Relaxed structures from a DFT study of an O vacancy near the interface of Hf0.5Zr0.5O2/SiO2 on Si(001)

They can include metastable forms and reference structures, such as a clean host or a free molecule. Learned potentials proposed many of the starting structures, and made any amorphous part.

A periodic cell (H4Hf17O129Si122Zr16), relaxed in HSE06:
288
Lattice="10.8885 0 0 0 10.8885 0 1.0861 -0.355 38.0228" pbc="T T T"
O 2.876 2.689 0.159
O 8.356 8.129 0.231
Si 4.034 3.833 0.295
Si 9.552 9.223 0.294
Si 1.61 1.701 0.433
Si 1.916 7.096 0.388
Si 4.094 9.358 0.419
Si 7.245 6.979 0.499
Si 7.522 1.786 0.575
Si 9.195 3.56 0.625
Si 2.838 0.029 1.634
Si 8.518 0.003 1.694
Si 5.684 2.772 1.663
Si 2.99 5.461 1.663
Si 0.254 8.159 1.674
Si 5.646 8.181 1.73
Si 8.328 5.379 1.808
Si 0.115 2.743 1.863
Si 4.285 1.365 2.983
Si 9.785 6.771 3.049
Si 7.053 9.563 3.031
Si 1.568 4.152 3.064
Si 4.326 6.789 3.092
Si 1.551 9.552 3.065
Si 9.789 1.282 3.198
Si 6.934 4.101 3.162
Si 5.649 0.014 4.379
Si 2.936 2.734 4.373
Si 8.356 2.7 4.439
Si 2.933 8.177 4.399
Si 8.399 8.16 4.383
Si 0.256 -0.04 4.527
Si 0.229 5.467 4.461
Si 5.633 5.464 4.518
Si 1.614 1.382 5.803
Si 6.99 1.356 5.782
Si 4.256 4.075 5.801
Si 9.739 4.077 5.785
Si 1.58 6.836 5.791
Si 7.046 6.829 5.804
Si 4.304 9.535 5.768
Si 9.736 9.491 5.808
Si 8.366 -0.007 7.121
Si 0.22 2.726 7.149
Si 5.643 2.724 7.136
Si 2.919 5.464 7.141
Si 5.668 8.185 7.149
Si 2.961 0.014 7.157
Si 8.392 5.444 7.159
Si 0.212 8.151 7.167
Si 4.32 1.376 8.525
Si 9.722 1.355 8.485
Si 1.567 4.115 8.502
Si 7.003 4.076 8.498
Si 4.299 6.804 8.499
Si 9.745 6.801 8.537
Si 1.578 9.525 8.498
Si 7.033 9.543 8.512
Si 11.063 -0.028 9.831
Si 2.96 2.78 9.841
Si 5.698 0.022 9.873
Si 8.351 2.704 9.855
Si 5.654 5.44 9.863
Si 11.1 5.441 9.89
Si 2.955 8.178 9.86
Si 8.374 8.172 9.881
Si 1.565 1.376 11.076
Si 9.687 4.082 11.2
Si 1.588 6.821 11.221
Si 6.992 6.811 11.223
Si 4.358 9.533 11.202
Si 7.03 1.357 11.291
Si 4.321 4.103 11.275
Si 9.712 9.533 11.269
Si 2.971 0.084 12.405
Si 11.063 2.651 12.435
Si 2.971 5.516 12.606
Si 8.341 5.46 12.578
Si 5.685 8.177 12.633
Si 11.114 8.171 12.582
Si 8.334 -0.043 12.696
Si 5.681 2.728 12.661
Si 1.534 4.04 13.707
Si 1.673 9.606 13.748
Si 4.282 1.311 13.933
Si 9.785 1.322 13.932
Si 9.733 6.815 13.933
Si 7.015 4.122 14.032
Si 4.26 6.919 14.054
Si 7.008 9.475 14.153
Si 2.626 2.52 15.068
Si 10.936 5.178 15.064
Si 0.564 0.185 15.163
Si 8.725 2.966 15.193
Si 3.286 8.777 15.221
Si 5.102 10.397 15.231
Si 5.857 5.768 15.322
Si 8.247 7.847 15.469
O 1.568 1.395 15.595
O 9.842 4.082 15.663
O 7.066 6.768 15.766
H 0.832 5.799 16.153
O 3.042 3.33 16.412
O 8.176 2.203 16.529
H 5.38 -0.064 16.632
O 11.216 10.258 16.568
O 5.126 5.413 16.733
O 2.505 8.669 16.692
O 8.916 8.105 16.955
Si 1.3 9.378 17.541
O 6.478 3.562 17.912
Si 7.864 2.736 18.024
Si 2.583 3.395 17.96
O 10.043 5.94 18.001
O 1.068 4.006 18.087
Si 5.314 4.657 18.139
Si 9.797 7.529 18.202
O 11.236 8.265 18.223
O 9.224 3.505 18.5
O 2.65 1.917 18.582
O 3.825 4.215 18.634
Si 10.502 4.52 18.651
O 1.976 10.276 18.704
O 7.468 1.532 19
O 5.931 5.579 19.319
Si 2.06 0.774 19.541
O 9.031 7.773 19.639
O 11.442 1.261 19.918
O 6.645 10.115 20.006
O 10.716 4.759 20.226
Si 7.522 0.578 20.289
O 9.112 0.271 20.484
Si 6.37 5.224 20.838
O 2.929 0.619 20.886
Si 10.38 1.041 21.089
O 7.818 4.584 21.119
Si 9.207 8.019 21.237
Hf 5.996 8.83 21.333
O 5.28 4.191 21.483
O 6.356 6.699 21.529
O 10.382 8.972 21.614
O 7.065 1.243 21.677
O 3.26 5.79 21.725
Zr 9.721 4.493 21.844
O 10.03 2.431 21.918
O 4.151 8.266 21.943
O 7.861 8.597 22.044
O 9.331 6.617 22.097
O 2.854 3.18 22.212
Si 3.893 4.397 22.249
O 1.56 7.718 22.204
O 11.028 0.303 22.38
Si 3.025 7.215 22.431
O 5.432 10.282 22.625
Hf 3.133 1.073 22.8
O 11.282 4.812 23.189
Zr 0.696 9.254 23.163
O 2.59 9.999 23.314
Zr 7.583 6.662 23.367
Hf 6.582 0.883 23.573
O 4.882 1.948 23.609
O 1.588 1.849 23.763
O 3.844 4.619 23.905
O 6.465 5.045 23.877
Hf 10.435 1.578 23.986
O 8.409 2.008 24.044
O 8.854 4.903 23.975
O 3.347 7.23 24.1
O 5.879 7.636 24.103
Hf 1.845 3.855 24.227
Zr 4.442 9.227 24.176
O 11.471 7.858 24.721
O 10.632 -0.222 24.799
Zr 10.427 6.053 24.78
O 8.722 7.474 24.831
O 6.234 10.191 24.948
Hf 5.037 5.951 25.048
O 3.707 0.35 25.129
Zr 7.508 3.646 25.077
O 11.002 3.09 25.313
O 1.385 5.506 25.5
O 6.569 1.717 25.568
Zr 4.533 2.222 25.769
O 2.703 3.037 25.955
O 5.584 4.048 25.989
Hf 2.151 7.339 26.074
O 3.701 8.793 26.083
O 6.702 6.293 26.379
O 3.759 6.064 26.58
O 8.62 9.783 26.583
O 9.787 6.02 26.656
Zr 6.824 -0.228 26.821
Hf 8.301 7.607 26.837
Hf 10.531 10.466 26.846
O 1.464 0.802 26.934
O 1.271 9.145 26.935
O 7.986 3.771 26.975
Zr 3.023 10.493 26.973
O 9.941 1.492 27.13
Hf 0.931 2.74 27.221
O 4.706 0.921 27.402
O 6.531 8.82 27.625
Zr 6.496 4.947 27.951
O 1.892 6.893 28.113
O 9.963 7.946 28.09
O 7.271 1.17 28.235
O 10.39 3.945 28.266
O 2.248 3.78 28.405
Hf 8.875 2.53 28.465
O 4.91 3.687 28.522
Zr 3.351 5.492 28.58
O 8.025 6.196 28.601
Hf 9.957 5.889 28.808
O 5.207 6.419 28.92
O 10.614 10.353 28.935
Zr 11.71 8.539 29.047
O 2.775 9.717 28.95
Zr 5.604 1.912 29.267
O 0.913 1.89 29.452
O 7.292 3.485 29.484
Hf 5.79 8.342 29.465
O 5.413 10.475 29.691
O 3.742 1.52 29.978
O 11.059 6.96 30.184
O 9.247 1.884 30.346
Hf 2.357 2.978 30.3
O 2.895 5.103 30.466
O 7.398 8.212 30.459
Hf 3.627 10.369 30.586
Zr 10.883 0.506 30.664
O 9.542 4.664 30.825
O 4.443 8.489 30.976
O 0.903 9.382 30.96
O 5.839 2.535 31.334
Zr 7.91 3.27 31.491
O 1.967 0.878 31.692
O 1.058 3.701 31.751
Si 10.576 4.509 32.042
Si 7.727 8.447 32.018
O 3.503 3.405 32.183
O 7.081 4.963 32.195
Hf 11.174 7.883 32.208
O 2.431 7.209 32.314
O 9.193 7.92 32.304
O 9.887 0.138 32.383
O 7.467 9.999 32.359
Si 4.833 2.62 32.613
Zr 2.496 5.197 32.594
O 7.81 1.736 32.722
O 11.213 5.838 32.679
O 3.245 9.857 32.74
O 6.538 7.636 32.859
Si 8.406 0.273 33.008
O 4.272 1.139 32.986
Si 2.77 0.48 33.068
Hf 4.071 7.966 33.05
O 9.79 3.6 33.168
O 4.787 5.992 33.16
Si 6.439 5.994 33.228
O 5.444 3.32 33.953
O 11.318 8.69 34.007
O 1.969 0.741 34.41
O 2.28 5.394 34.53
O 8.23 0.061 34.624
O 7.342 5.909 34.586
Si 10.023 3.392 34.814
O 3.355 7.753 34.895
O 11.539 2.829 35.159
O 8.819 2.474 35.329
O 3.49 2.542 35.426
O 9.718 4.844 35.426
O 9.554 7.358 35.388
Si 11.08 8.002 35.449
Si 1.982 1.91 35.538
Si 5.118 2.795 35.473
Si 2.208 6.719 35.486
Si 7.816 1.235 35.649
O 6.209 1.58 35.627
Si 8.628 6.05 35.58
O 5.431 3.804 36.716
O 11.092 9.047 36.745
O 1.898 1.228 37.003
O 2.478 6.143 36.997
O 7.949 6.02 37.053
O 8.169 0.787 37.15
H 5.806 9.587 37.226
H 10.771 3.614 37.319
O 4.098 7.867 37.972

A periodic cell (H8Hf34O259Si244Zr32, charge +2), relaxed in HSE06:
577
Lattice="10.8885 10.8885 0 -10.8885 10.8885 0 1.0861 -0.355 38.0228" pbc="T T T"
O -8.062 13.602 0.13
O 2.828 13.612 0.147
O -2.603 8.073 0.194
O -2.598 19.004 0.195
Si -6.902 14.739 0.276
Si 4.004 14.736 0.297
Si -1.447 20.15 0.263
Si 1.574 1.708 0.42
Si 1.833 7.187 0.422
Si -1.512 9.254 0.405
Si -6.811 9.381 0.439
Si 4.062 9.386 0.424
Si 1.573 12.613 0.421
Si 1.981 17.935 0.386
Si -3.706 17.859 0.488
Si -1.74 3.572 0.639
Si -3.725 6.939 0.563
Si -3.422 12.705 0.593
Si 7.48 12.685 0.599
Si -1.738 14.465 0.627
Si 2.912 5.485 1.631
Si -8.086 10.934 1.634
Si 2.799 10.944 1.632
Si 0.216 19.032 1.551
Si 0.166 8.215 1.699
Si 5.6 8.189 1.727
Si 8.454 10.895 1.717
Si -5.265 13.685 1.667
Si 5.642 13.669 1.673
Si 2.997 16.343 1.73
Si -5.295 8.186 1.774
Si -2.49 10.93 1.774
Si -2.605 16.28 1.805
Si 0.074 2.744 1.853
Si -2.598 5.37 1.85
Si 0.076 13.647 1.855
Si -9.393 9.53 3.007
Si 6.996 9.567 3.042
Si -6.655 12.272 2.986
Si 4.243 12.267 2.992
Si -1.13 17.685 3.003
Si 1.514 4.163 3.051
Si -6.585 6.791 3.148
Si -1.159 6.786 3.072
Si 4.263 6.806 3.073
Si -3.91 9.562 3.09
Si 1.508 9.592 3.07
Si 1.527 15.044 3.077
Si -1.138 1.283 3.196
Si -4.002 4.097 3.188
Si -1.134 12.196 3.211
Si -4.001 15.009 3.157
Si -2.567 2.7 4.449
Si 2.892 2.754 4.373
Si -8.012 8.191 4.397
Si -2.532 8.174 4.42
Si 2.882 8.192 4.397
Si -5.305 10.927 4.407
Si 5.602 10.912 4.389
Si -2.58 13.61 4.443
Si 2.896 13.63 4.388
Si 0.181 16.378 4.446
Si -2.52 19.054 4.369
Si 0.191 5.479 4.466
Si 5.576 5.479 4.506
Si -10.663 10.835 4.501
Si 0.213 10.872 4.545
Si -5.278 5.467 4.557
Si 1.571 1.38 5.785
Si -1.189 4.086 5.787
Si 4.215 4.09 5.8
Si -3.875 6.835 5.835
Si 1.54 6.849 5.794
Si 7.004 6.84 5.786
Si -6.644 9.547 5.775
Si -1.186 9.508 5.824
Si 4.258 9.546 5.769
Si 9.701 9.497 5.797
Si 6.952 12.247 5.789
Si -3.939 12.261 5.789
Si 1.578 12.284 5.817
Si -1.191 14.989 5.778
Si 4.218 14.969 5.816
Si 1.534 17.734 5.788
Si 0.185 2.729 7.142
Si 2.883 5.477 7.145
Si 5.632 8.195 7.142
Si -2.561 10.899 7.131
Si 8.335 10.886 7.12
Si -5.285 13.629 7.142
Si 0.178 13.636 7.149
Si 5.609 13.618 7.147
Si 2.877 16.366 7.144
Si -2.524 5.45 7.178
Si -5.266 8.201 7.156
Si 0.179 8.163 7.179
Si -7.973 10.918 7.165
Si 2.923 10.911 7.169
Si -2.542 16.347 7.156
Si 0.172 19.05 7.168
Si -1.202 1.364 8.481
Si -3.919 4.083 8.506
Si 1.532 4.12 8.496
Si -6.629 6.815 8.501
Si -1.173 6.811 8.547
Si 4.268 6.816 8.497
Si -9.352 9.536 8.5
Si 1.545 9.536 8.508
Si 6.999 9.55 8.508
Si -3.894 9.556 8.514
Si -6.605 12.276 8.527
Si -1.202 12.262 8.486
Si 4.287 12.27 8.532
Si -3.921 14.979 8.5
Si 1.529 15.016 8.503
Si -1.184 17.701 8.534
Si 2.927 2.793 9.843
Si 0.141 10.878 9.834
Si 11.028 10.874 9.834
Si 2.925 13.68 9.842
Si 0.186 5.449 9.893
Si 5.621 5.454 9.867
Si -7.969 8.191 9.863
Si -2.549 8.187 9.884
Si 2.928 8.188 9.865
Si 8.338 8.184 9.884
Si -5.225 10.923 9.878
Si 5.669 10.917 9.877
Si -2.57 13.608 9.861
Si 8.322 13.601 9.86
Si 0.175 16.344 9.892
Si 5.62 16.341 9.866
Si 1.536 1.385 11.074
Si 1.536 12.275 11.077
Si -1.227 4.091 11.199
Si -3.927 6.824 11.221
Si 1.562 6.83 11.223
Si 6.962 6.823 11.225
Si -6.56 9.539 11.203
Si 4.332 9.539 11.205
Si -1.231 14.983 11.203
Si 1.555 17.721 11.223
Si 4.291 4.114 11.275
Si -1.208 9.548 11.268
Si 9.678 9.546 11.27
Si -3.888 12.257 11.293
Si 7.003 12.253 11.293
Si 4.289 15.001 11.274
Si 0.152 2.661 12.435
Si -7.946 10.982 12.402
Si 2.944 10.982 12.403
Si 0.149 13.551 12.436
Si -2.573 5.475 12.572
Si 2.944 5.527 12.61
Si -5.23 8.187 12.638
Si 0.197 8.186 12.58
Si 5.661 8.188 12.641
Si -2.575 16.362 12.58
Si 2.94 16.416 12.607
Si 0.194 19.074 12.585
Si -2.581 10.861 12.702
Si 8.308 10.859 12.704
Si -5.235 13.63 12.663
Si 5.653 13.628 12.659
Si 1.51 4.051 13.704
Si -9.243 9.616 13.747
Si 1.647 9.615 13.746
Si 1.509 14.941 13.707
Si -1.18 6.828 13.927
Si -6.632 12.209 13.926
Si -1.123 12.22 13.932
Si 4.257 12.211 13.927
Si 9.767 12.22 13.931
Si -1.182 17.716 13.934
Si -3.898 15.021 14.03
Si 6.993 15.023 14.02
Si -6.656 6.926 14.055
Si 4.233 6.929 14.056
Si -3.904 9.488 14.153
Si 6.985 9.489 14.158
Si 2.605 2.531 15.064
Si 0.026 5.193 15.059
Si 2.604 13.42 15.066
Si 0.024 16.079 15.064
Si 0.547 0.2 15.168
Si -2.182 2.985 15.181
Si -7.626 8.785 15.214
Si 3.262 8.787 15.216
Si -5.811 10.412 15.229
Si 5.077 10.414 15.23
Si 0.546 11.087 15.166
Si -2.182 13.868 15.191
Si -5.047 5.774 15.319
Si 5.839 5.779 15.323
Si -2.663 7.856 15.47
Si 8.225 7.857 15.476
O 1.544 1.414 15.605
O 1.544 12.301 15.603
O -1.068 4.1 15.663
O -1.069 14.985 15.669
O -3.843 6.778 15.768
O 7.045 6.778 15.774
H 0.812 5.818 16.144
H 0.811 16.703 16.149
O 3.044 3.345 16.4
O 3.04 14.23 16.406
O -2.732 13.104 16.527
O 8.148 13.115 16.515
O 0.311 10.268 16.57
H -5.535 10.841 16.629
H 5.353 10.843 16.631
O 0.312 21.156 16.57
O 5.119 5.413 16.738
O 2.485 8.669 16.687
O 5.134 16.283 16.736
O 2.484 19.554 16.684
O -1.991 8.109 16.959
O -1.992 18.999 16.965
Si 1.284 9.381 17.535
Si 1.286 20.268 17.533
Si 2.582 3.403 17.946
O -4.419 14.451 17.939
O -0.853 5.943 17.999
Si -3.03 13.629 18.024
Si 7.863 13.623 18.02
Si 2.581 14.293 17.952
O 6.464 14.431 17.966
O -0.856 16.833 18.004
O 1.064 4.008 18.073
Si 5.306 4.661 18.142
O 1.063 14.898 18.078
Si 5.31 15.544 18.148
Si -1.103 7.531 18.198
O 0.332 8.273 18.225
Si -1.102 18.422 18.202
O 0.334 19.161 18.226
O -1.667 3.505 18.497
O -1.669 14.395 18.503
O 3.817 4.221 18.637
Si -0.388 4.521 18.635
O -8.236 12.809 18.559
O 2.652 12.812 18.57
O 3.816 15.113 18.639
Si -0.39 15.411 18.639
O -8.915 10.274 18.695
O 1.97 10.277 18.697
O -3.409 12.417 18.999
O 7.51 12.389 18.975
O -4.958 5.589 19.322
O 5.923 5.588 19.323
Si -8.825 11.667 19.512
Si 2.061 11.667 19.52
O -1.862 7.766 19.644
O -1.856 18.663 19.65
O 0.56 1.271 19.901
O 0.558 12.159 19.91
O -4.23 10.113 20.009
O 6.67 10.102 19.999
O -0.163 4.756 20.213
O -0.166 15.646 20.218
Si -3.356 11.466 20.285
Si 7.545 11.455 20.273
O 9.13 11.146 20.506
O -1.768 11.153 20.49
Si -4.503 5.222 20.831
Si -4.513 16.107 20.832
O -7.95 11.514 20.86
O 2.933 11.509 20.868
Si -0.486 1.04 21.08
O -3.052 4.588 21.12
Si -0.497 11.927 21.08
O -3.061 15.477 21.122
Si -1.667 8.013 21.237
Si -1.673 18.904 21.244
Hf -4.872 8.818 21.324
Hf 6.011 8.816 21.314
O -4.517 6.691 21.537
O 6.358 6.687 21.539
O -5.592 15.067 21.484
O 5.302 15.073 21.483
O -0.491 8.967 21.611
O -0.506 19.86 21.64
O 3.279 5.787 21.729
O -3.812 12.134 21.676
O 7.07 12.136 21.652
O 3.28 16.679 21.727
Zr -1.147 4.492 21.828
Zr -1.156 15.378 21.828
O -0.836 2.427 21.919
O -0.846 13.314 21.919
O -6.715 8.266 21.958
O 4.172 8.261 21.978
O -1.533 6.614 22.105
O -3.011 8.587 22.052
O 7.863 8.585 22.051
O -1.543 17.5 22.104
O 2.862 3.181 22.207
Si 3.909 4.391 22.245
O 1.577 7.712 22.208
O 2.868 14.072 22.207
Si 3.914 15.284 22.241
O 1.58 18.609 22.206
O 0.191 0.308 22.364
Si 3.039 7.206 22.441
O 0.16 11.188 22.37
Si 3.045 18.102 22.432
O -5.419 10.263 22.632
O 5.449 10.272 22.607
Hf -7.751 11.961 22.763
Hf 3.142 11.959 22.772
O 0.414 4.812 23.19
Zr 0.713 9.253 23.153
O 0.408 15.7 23.182
Zr 0.719 20.145 23.161
O -8.268 10.007 23.315
O 2.608 10.003 23.311
Zr -3.286 6.655 23.363
Zr -3.295 17.532 23.36
Hf 6.596 11.767 23.539
Hf -4.287 11.763 23.565
O -6.005 12.808 23.604
O 4.893 12.826 23.596
O 1.616 1.847 23.772
O 1.606 12.736 23.755
O 3.865 4.605 23.905
O -4.401 5.036 23.881
O 3.868 15.5 23.901
O -4.41 15.914 23.89
Hf -0.429 1.576 23.967
O -2.013 4.895 23.982
Hf -0.436 12.466 23.966
O -2.46 12.89 24.049
O 8.429 12.886 24.034
O -2.021 15.782 23.98
O 3.355 7.216 24.113
O -4.988 7.624 24.115
O 5.893 7.614 24.122
O 3.364 18.113 24.105
Hf 1.865 3.851 24.221
Zr -6.424 9.221 24.177
Zr 4.463 9.214 24.16
Hf 1.864 14.742 24.206
O 0.6 7.858 24.724
O 0.601 18.746 24.726
Zr -0.44 6.047 24.773
O -2.145 7.459 24.84
O -0.235 10.667 24.797
O 10.658 10.664 24.786
Zr -0.442 16.936 24.766
O -2.151 18.351 24.824
O 6.261 10.181 24.919
O -4.622 10.179 24.959
Hf 5.059 16.832 25.044
Hf 5.056 5.935 25.052
O 3.731 11.228 25.134
Zr -3.359 14.524 25.083
Zr 7.535 14.524 25.064
O -7.151 11.213 25.166
O 0.132 3.085 25.308
O 0.13 13.976 25.301
O 1.402 5.503 25.503
O 1.401 16.388 25.494
O -4.305 12.602 25.562
O 6.589 12.593 25.553
Zr 4.551 13.11 25.745
Zr -6.34 13.089 25.755
O 2.721 13.921 25.939
O 2.723 3.036 25.96
O -5.288 14.925 26.015
O 5.612 14.928 25.994
Hf 2.158 7.342 26.067
O -7.158 8.777 26.095
O 3.712 8.787 26.081
Hf 2.17 18.222 26.067
O -4.162 6.294 26.392
O 6.721 6.283 26.393
O 3.769 6.062 26.588
O -2.226 9.758 26.598
O 8.659 9.77 26.569
O -1.09 16.898 26.65
O 3.781 16.94 26.578
O -1.066 6.024 26.669
Hf -2.552 7.586 26.842
Hf 8.331 7.592 26.82
Hf -0.324 10.471 26.831
Hf 10.572 10.457 26.828
Zr -4.03 10.637 26.822
Zr 6.878 10.673 26.769
O 1.497 0.792 26.934
O 1.284 9.137 26.949
O 1.489 11.69 26.935
O 1.303 20.025 26.944
O -2.876 3.762 26.968
Zr -7.831 10.475 26.989
Zr 3.056 10.499 26.957
O -2.882 14.644 26.991
O -0.918 1.481 27.118
O -0.92 12.377 27.13
Hf 0.956 2.73 27.2
Hf 0.952 13.632 27.189
O -6.147 11.812 27.417
O 4.723 11.823 27.397
O 6.547 8.836 27.588
O -4.304 8.807 27.664
Zr -4.369 4.938 27.944
Zr -4.363 15.826 27.959
O 1.896 6.881 28.13
O 1.912 17.773 28.112
O -0.902 18.816 28.093
O -0.897 7.914 28.151
O -3.58 12.042 28.231
O 7.291 12.049 28.223
O -0.475 3.932 28.267
O -0.472 14.821 28.265
O 2.264 3.786 28.409
Hf 8.897 13.405 28.443
O 2.265 14.669 28.387
Zr 3.382 5.492 28.546
Hf -1.981 13.41 28.466
O 4.929 14.582 28.528
O -2.828 6.164 28.616
O -5.961 14.59 28.567
Zr 3.379 16.383 28.562
O -2.847 17.078 28.615
Hf -0.901 5.866 28.817
Hf -0.912 16.766 28.804
O -5.652 6.423 28.931
O 5.219 6.436 28.919
O -0.24 10.338 28.95
O 10.634 10.339 28.924
O -8.096 9.701 28.983
O 2.778 9.725 28.957
Zr 0.845 8.534 29.054
Zr 0.835 19.408 29.054
Zr 5.624 12.799 29.244
Zr -5.248 12.786 29.251
O 0.941 1.866 29.433
Hf 5.82 8.367 29.403
Hf -5.028 8.32 29.502
O 0.925 12.762 29.467
O -3.568 14.343 29.494
O 7.317 14.36 29.474
O -5.431 10.446 29.703
O 5.419 10.48 29.691
O -7.109 12.38 29.968
O 3.753 12.408 29.955
O 0.186 17.824 30.192
Hf 2.387 2.931 30.262
O 0.197 6.946 30.261
O 9.275 12.774 30.336
Hf 2.373 13.872 30.271
O 7.41 8.284 30.432
O -1.622 12.732 30.363
O 2.904 15.996 30.449
O 2.906 5.138 30.472
O -3.421 8.168 30.523
Hf -7.218 10.352 30.595
Hf 3.626 10.405 30.567
Zr 10.898 11.369 30.649
Zr 0.015 11.384 30.664
O -1.328 15.525 30.823
O -1.289 4.654 30.852
O 4.445 8.484 30.929
O -6.391 8.482 31.012
O 0.927 9.339 31.003
O 0.877 20.246 30.971
O -4.998 13.351 31.339
O 5.862 13.409 31.323
Zr -2.937 14.11 31.493
Zr 7.937 14.138 31.467
O 1.986 0.852 31.66
O 1.113 3.649 31.742
O 2.007 11.716 31.685
O 1.074 14.568 31.737
Si 7.739 8.438 31.999
Si -0.292 15.38 32.04
O 3.559 3.38 32.127
Si -0.25 4.457 32.056
Si -3.114 8.408 32.083
O 3.517 14.269 32.137
O -3.767 4.95 32.183
Hf 0.34 7.79 32.175
O -3.789 15.813 32.158
Hf 0.278 18.749 32.221
O 2.407 18.108 32.341
O -1.715 18.73 32.277
O 2.468 7.224 32.386
O -1.625 7.932 32.419
O -3.38 9.958 32.432
O 7.478 9.963 32.442
O -0.95 10.981 32.425
O 9.887 11.003 32.357
Zr 2.585 5.179 32.482
Zr 2.521 16.072 32.548
Si -6.024 13.461 32.594
Si 4.848 13.503 32.595
O 0.441 5.765 32.71
O 7.831 12.617 32.709
O 0.355 16.697 32.696
O 6.51 7.595 32.782
O -7.669 9.84 32.772
O 3.284 9.836 32.78
O -3.041 12.591 32.761
O -4.29 7.587 32.92
Hf 4.201 7.991 32.887
O 4.768 5.954 33.028
Si -2.432 11.137 33.036
Si 8.429 11.159 33.021
O -6.621 11.999 32.982
O 4.298 12.019 32.984
O 4.762 16.867 33.022
Hf -6.831 7.961 33.051
Si -8.137 11.363 33.06
Si 2.801 11.361 33.076
O -1.057 3.602 33.199
Si -4.492 5.94 33.193
Si 6.42 5.943 33.163
O -1.092 14.476 33.161
O -5.44 14.184 33.934
O 5.429 14.23 33.934
O 0.299 19.609 34.009
O 0.477 8.327 34.255
O 1.911 0.8 34.366
O 1.954 11.646 34.389
O 2.462 16.12 34.502
O 2.56 5.292 34.559
O -3.744 5.771 34.643
O 8.302 11.015 34.645
O -3.684 16.76 34.581
O -2.559 10.93 34.671
Si -0.88 14.324 34.818
Si -0.87 3.47 34.851
O 3.711 7.733 34.923
O 3.433 18.525 34.912
O 0.655 2.923 35.198
O 0.641 13.757 35.158
O -2.065 13.382 35.345
O -1.614 18.351 35.328
O 3.493 2.52 35.406
O -1.223 4.978 35.382
O -1.806 7.49 35.409
O 3.493 13.415 35.412
O 8.804 13.461 35.377
O -1.252 15.791 35.369
Si -0.126 19.037 35.446
Si 1.964 1.935 35.529
Si 2.91 6.506 35.466
Si -0.498 8.364 35.461
Si 1.972 12.824 35.525
Si -5.767 13.658 35.455
Si 5.114 13.699 35.461
Si 2.457 17.367 35.534
Si -2.487 5.987 35.623
O -4.656 12.458 35.612
O 6.22 12.493 35.591
Si -2.387 16.953 35.561
Si -3.045 12.129 35.661
Si 7.83 12.178 35.658
O 0.949 17.887 35.804
O -5.493 14.698 36.686
O 5.422 14.692 36.715
O -0.085 20.11 36.691
O -0.082 9.152 36.767
O 2.336 6.369 36.932
O 1.872 1.233 36.98
O 1.871 12.125 36.981
O 2.866 16.796 36.996
O -3.029 16.887 37.048
O -3.049 5.937 37.126
H 5.761 9.604 37.22
O -2.714 11.672 37.161
O 8.15 11.715 37.156
H -0.197 3.661 37.327
H -5.068 9.594 37.252
H -0.188 14.507 37.305
O -6.806 7.897 37.983
O 4.053 7.893 37.956
